Simulation summary

r2SCAN+SOC gives AgHfPd (space group P4/nmm) (remark: doubtful: it includes the strain energy of another functional's geometry) an enthalpy of formation of -0.41 eV/atom.
HSE06+D3(BJ) gives LaBr2I (space group R-3m) an enthalpy of formation of -2.17 eV/atom.
PBEsol gives KRb3AuICl2 (space group Pm) an enthalpy of formation of -1.40 eV/atom.
BEEF-vdW predicts that Mo2PtCu (space group Pmm2) has an enthalpy of formation of -0.03 eV/atom.
SCAN gives AgInS2 (space group P3m1) (remark: doubtful: it includes the strain energy of another functional's geometry) an enthalpy of formation of -0.51 eV/atom.
r2SCAN gives Mg4Cu3AgAl4 (space group P2/m) an enthalpy of formation of -0.19 eV/atom.
MS-B86bl predicts that YScGe2 (space group Amm2) has an enthalpy of formation of -0.89 eV/atom.
BEEF-vdW gives Cs2SrCaBr6 (space group Fm-3m) an enthalpy of formation of -2.24 eV/atom.
SevenNet-0 (machine-learned potential) predicts that Cu6Ag2Ge (space group Imm2) has an enthalpy of formation of 0.06 eV/atom.
LDA gives MgBiAsO4 (space group Cm) (remark: doubtful: it includes the strain energy of another functional's geometry) an enthalpy of formation of -1.87 eV/atom.
vdW-DF3-opt2 gives YPdZnGe2 (space group I-4m2) (remark: doubtful: it includes the strain energy of another functional's geometry) an enthalpy of formation of -0.66 eV/atom.
r2SCAN predicts that KAuC2 (space group P42/mmc) has an enthalpy of formation of 0.11 eV/atom.